orthorhombic niobium vanadium molybdenum boride NbVMo2B4 in Amm2, no. 38, (0 1 0) facet, 6.3 Å thin film by MACE-MPA-0 (machine-learned potential) => surface energy 3.34 J/m2
AgCu in R-3m, (11-20) surface, 8.3 Å film by EAM (force field) => surface energy 1.11 J/m2
cubic intermetallic Y2FeGa6 in Fm-3m, no. 225, (1 1 1) facet, 4.9 Å thin film by DFT-PBEsol => surface energy 1.31 J/m2
monoclinic barium iridium oxide Ba3IrO6 in C2/m, no. 12, (0 1 0) facet, 6.0 Å thin film by DFT-HSE06 (remark: not the ground state; doubtful: it includes the strain energy of another functional's geometry) => surface energy 0.59 J/m2
HfMoN in P4/nmm, (110) surface, 9.0 Å film by DFT-HSE06 (remark: doubtful: it includes the strain energy of another functional's geometry) => surface energy 2.17 J/m2
monoclinic GaAl4As2Sb3 in Cm, no. 8, (0 1 0) facet, 8.4 Å thin film by DFT-PBEsol => surface energy 0.65 J/m2
InAlPSb in Cc, (010) surface, 8.5 Å film by DFT-PBEsol => surface energy 0.62 J/m2
monoclinic scandium cobalt antimonide Sc4CoSb in C2/c, no. 15, (1 1 0) facet, 12.8 Å thin film by PET-OMat-S+D3(BJ) (machine-learned potential) => surface energy 1.17 J/m2